Simulation summary

According to r2SCAN meta-GGA, the F-N pair (FO–NO) in ZnO (charge +1, Cs symmetry, atom: the defect's N, with 4 Zn as neighbours) has a largest eigenvalue of the on-site force-constant matrix (all other atoms held fixed) of 18.6 eV/Å², an intermediate principal value of the onsite force-constant tensor Φ_ii (all other atoms clamped) of 13.2 eV/Å² and a minimum principal value of the onsite force-constant tensor Φ_ii (all other atoms clamped) of 9.55 eV/Å².
At the r2SCAN meta-GGA level, a substitutional Al impurity at the Ga site (AlGa) in GaN (charge 0, C3v symmetry, atom: the defect's Al, with 4 N as neighbours) shows a largest eigenvalue of the on-site force-constant matrix (all other atoms held fixed) of 21.8 eV/Å², an intermediate principal value of the onsite force-constant tensor Φ_ii (all other atoms clamped) of 21.7 eV/Å² and a minimum principal value of the onsite force-constant tensor Φ_ii (all other atoms clamped) of 20.4 eV/Å².
At the r2SCAN meta-GGA level, the Si-Sr pair (SiZr–SrZr) in monoclinic ZrO2 (charge -2, C1 symmetry, atom: the defect's Si, with 4 O as neighbours) (remark: the structure may be metastable in r2SCAN) shows a largest eigenvalue of the on-site force-constant matrix (all other atoms held fixed) of 52.2 eV/Å², an intermediate principal value of the onsite force-constant tensor Φ_ii (all other atoms clamped) of 42.3 eV/Å² and a minimum principal value of the onsite force-constant tensor Φ_ii (all other atoms clamped) of 30.7 eV/Å².
At the r2SCAN meta-GGA level, the C-C pair (CB–CN) in zinc-blende BN (charge 0, C3v symmetry, atom: the other of the defect's two C, with 1 C and 3 N as neighbours) shows a largest eigenvalue of the on-site force-constant matrix (all other atoms held fixed) of 46.0 eV/Å², an intermediate principal value of the onsite force-constant tensor Φ_ii (all other atoms clamped) of 35.6 eV/Å² and a minimum principal value of the onsite force-constant tensor Φ_ii (all other atoms clamped) of 35.0 eV/Å².
According to r2SCAN meta-GGA, the vacancy-H pair (V_{Be}–H_{i}) in wurtzite BeO (charge -1, Cs symmetry, atom: the defect's H, with 1 O as neighbours) has a largest eigenvalue of the on-site force-constant matrix (all other atoms held fixed) of 36.5 eV/Å², an intermediate principal value of the onsite force-constant tensor Φ_ii (all other atoms clamped) of 3.69 eV/Å², a minimum principal value of the onsite force-constant tensor Φ_ii (all other atoms clamped) of 3.46 eV/Å² and a H − D isotopic difference in harmonic zero-point vibrational energy (ZPVE) of 90 meV.
According to r2SCAN meta-GGA, the F-N pair (FO–NO) in rutile GeO2 (No. 136) (charge 0, C2v symmetry, atom: the defect's N, with 3 Ge as neighbours) has a largest eigenvalue of the on-site force-constant matrix (all other atoms held fixed) of 38.4 eV/Å², an intermediate principal value of the onsite force-constant tensor Φ_ii (all other atoms clamped) of 37.1 eV/Å² and a minimum principal value of the onsite force-constant tensor Φ_ii (all other atoms clamped) of 7.50 eV/Å².
At the r2SCAN meta-GGA level, the vacancy-H pair (V_{Sb}–H_{i}) in GaSb (charge +2, C3v symmetry, atom: the defect's H, with 1 Ga as neighbours) shows a largest eigenvalue of the on-site force-constant matrix (all other atoms held fixed) of 11.1 eV/Å², an intermediate principal value of the onsite force-constant tensor Φ_ii (all other atoms clamped) of 0.90 eV/Å², a minimum principal value of the onsite force-constant tensor Φ_ii (all other atoms clamped) of 0.87 eV/Å² and a H − D isotopic difference in harmonic zero-point vibrational energy (ZPVE) of 49 meV.
At the r2SCAN meta-GGA level, the C-Ta pair (CO–TaHf) in ordered Hf0.5Zr0.5O2 (No. 7) (polar orthorhombic phase, Hf and Zr in alternate (001) planes, charge -3, at a 4-fold site of O, C1 symmetry, atom: the defect's C, with 1 Ta, 2 Zr, 1 Hf and 1 O as neighbours) shows a largest eigenvalue of the on-site force-constant matrix (all other atoms held fixed) of 28.9 eV/Å², an intermediate principal value of the onsite force-constant tensor Φ_ii (all other atoms clamped) of 19.8 eV/Å² and a minimum principal value of the onsite force-constant tensor Φ_ii (all other atoms clamped) of 17.4 eV/Å².
At the r2SCAN meta-GGA level, the Mg-H pair (Mg_{Hf}–H_{i}) in orthorhombic HfO2 (No. 29) (charge -1, C1 symmetry, atom: the defect's H, with 1 O and 1 Hf as neighbours) shows a largest eigenvalue of the on-site force-constant matrix (all other atoms held fixed) of 46.6 eV/Å², an intermediate principal value of the onsite force-constant tensor Φ_ii (all other atoms clamped) of 2.83 eV/Å², a minimum principal value of the onsite force-constant tensor Φ_ii (all other atoms clamped) of 1.60 eV/Å² and a H − D isotopic difference in harmonic zero-point vibrational energy (ZPVE) of 90 meV.
At the r2SCAN meta-GGA level, Ga on Si's site next to interstitial F in 4H-SiC (P63mc) (4H polytype, charge 0, Cs symmetry, atom: the defect's F, with 1 C and 1 Ga as neighbours) shows a largest eigenvalue of the on-site force-constant matrix (all other atoms held fixed) of 40.3 eV/Å², an intermediate principal value of the onsite force-constant tensor Φ_ii (all other atoms clamped) of 7.00 eV/Å² and a minimum principal value of the onsite force-constant tensor Φ_ii (all other atoms clamped) of 2.19 eV/Å².
According to r2SCAN meta-GGA, N on O's site next to a vacancy of Y in cubic Y2O3 (Ia-3) (charge -3, C1 symmetry, atom: the defect's N, with 3 Y as neighbours) has a largest eigenvalue of the on-site force-constant matrix (all other atoms held fixed) of 16.2 eV/Å², an intermediate principal value of the onsite force-constant tensor Φ_ii (all other atoms clamped) of 9.15 eV/Å² and a minimum principal value of the onsite force-constant tensor Φ_ii (all other atoms clamped) of 4.03 eV/Å².
At the r2SCAN meta-GGA level, the Si-Te pair (SiAl–TeAs) in AlAs (charge 0, C3v symmetry, atom: the defect's Si, with 3 As and 3 Al as neighbours) shows a largest eigenvalue of the on-site force-constant matrix (all other atoms held fixed) of 10.6 eV/Å², an intermediate principal value of the onsite force-constant tensor Φ_ii (all other atoms clamped) of 10.6 eV/Å² and a minimum principal value of the onsite force-constant tensor Φ_ii (all other atoms clamped) of 5.58 eV/Å².
At the r2SCAN meta-GGA level, the La-Si pair (LaAl–SiAl) in sapphire (Al2O3) (charge -1, C1 symmetry, atom: the defect's Si, with 3 O as neighbours) shows a largest eigenvalue of the on-site force-constant matrix (all other atoms held fixed) of 37.0 eV/Å², an intermediate principal value of the onsite force-constant tensor Φ_ii (all other atoms clamped) of 32.8 eV/Å² and a minimum principal value of the onsite force-constant tensor Φ_ii (all other atoms clamped) of 27.0 eV/Å².
According to r2SCAN meta-GGA, the Mg-H pair (Mg_{In}–H_{i}) in InP (charge 0, C3v symmetry, atom: the defect's Mg, with 1 H and 3 P as neighbours) (remark: the cell may be too small) has a largest eigenvalue of the on-site force-constant matrix (all other atoms held fixed) of 8.84 eV/Å², an intermediate principal value of the onsite force-constant tensor Φ_ii (all other atoms clamped) of 8.79 eV/Å² and a minimum principal value of the onsite force-constant tensor Φ_ii (all other atoms clamped) of 2.61 eV/Å².
According to r2SCAN meta-GGA, the Sc-N pair (Sc_{Al}–N_{i}) in AlN (charge -3, Cs symmetry, atom: the defect's N, with 5 Al, 1 Sc and 3 N as neighbours) has a largest eigenvalue of the on-site force-constant matrix (all other atoms held fixed) of 30.6 eV/Å², an intermediate principal value of the onsite force-constant tensor Φ_ii (all other atoms clamped) of 24.7 eV/Å² and a minimum principal value of the onsite force-constant tensor Φ_ii (all other atoms clamped) of 19.5 eV/Å².